DFT results

Calculations on Mo<sub>2</sub>O<sub>3</sub>(01-12) (R-3c, no. 167) with r2SCAN+U yield a surface energy of 1.54 J/m².

Calculations on Ca<sub>3</sub>MgRu<sub>2</sub>Si<sub>2</sub> (P4/nmm, no. 129) with r2SCAN+rVV10 yield a volume of 23.4 Å³ per atom.

Calculations on Bi3Sb (R-3m) with r2SCAN+D4 yield a shear modulus of 16 GPa and a Young's modulus of 42 GPa.

With DFT (r2SCAN), we obtain for Ni8Pt8B (Amm2) a largest atomic moment of 1.00 μB, a magnetisation of 0.48 T, a size of the spin polarisation at Fermi level of 61 % and a lead of parallel spins over the best other order of 7 meV per magnetic atom.

Calculations on Co<sub>2</sub>N<sub>3</sub>Ta (Cmc2<sub>1</sub>, no. 36) with DFT (r2SCAN) yield a calculated least direct gap of 0.78 eV.

With rev-vdW-DF2, we obtain for PbS2 (Pa-3) a magnetic moment of 0.00 μB per atom.

With hybrid DFT (HSE06), we obtain for BaO<sub>4</sub>Zn<sub>3</sub> (P3<sub>1</sub>21, no. 152) a calculated band gap of 3.10 eV.

With r2SCAN+rVV10, we obtain for Cu4TiS4 (P-43m) a formation energy of -0.71 eV per atom.

Calculations on TaW2 (P-3m1) with DFT (r2SCAN) yield a formation energy of -0.09 eV per atom.

With hybrid DFT (HSE06), we obtain for Cr<sub>3</sub>Nb<sub>9</sub>S<sub>16</sub> (P2<sub>1</sub>, no. 4) a calculated band gap of 0.21 eV.

Calculations on GeSiZr (Cmcm, no. 63) with DFT (r2SCAN) yield a volume of 17.5 Å³ per atom.

With the study of a defect (r2SCAN, against HSE06's band edges), we obtain for an As substitutional on Se (As<sub>Se</sub>) in Cu<sub>3</sub>Se<sub>2</sub>TaTe<sub>2</sub> (Cmm2, no. 35) a defect's formation energy in mid-gap, under the growth that favours it of 0.45 eV.

With band alignment (HSE06, as a correction to r2SCAN+rVV10), we obtain for the (100) surface of AlP (Pbca) (against: water) a margin for making hydrogen at pH 7 by HSE06 of 0.69 eV, a margin for making oxygen at pH 7 by HSE06 of 0.82 eV and a limiting margin for splitting neutral water by HSE06 of 0.69 eV.

With DFT (r2SCAN), we obtain for 3R-AlCuO<sub>2</sub> (remark: no self-trapped carrier was found) a hole self-trapping energy of 0.00 eV.

Calculations on the (0001) surface of LiZrTiTaC2S2 (R-3m) with DFT (r2SCAN) yield a surface energy of 0.74 J/m².

With r2SCAN+rVV10, we obtain for Cd2Zn (P-3m1) a volume of 19.1 Å³ per atom.